{"compound": "NH-decorated O vacancy near the interface of monoclinic HfO2(001) on an amorphous SiO2 layer", "system": "at a depth of 0.7 Å in monoclinic HfO2 from interface 1", "method": "HISS", "remark": "one site in one model; the passivant doesn't stay bonded at the defect; the same calculation in HSE06 missed its lab check", "+3/+2 transition energy with respect to the valence-band top of monoclinic HfO2 [eV]": 2.17, "0/-2 transition energy with respect to the valence-band top of monoclinic HfO2 [eV]": 5.56}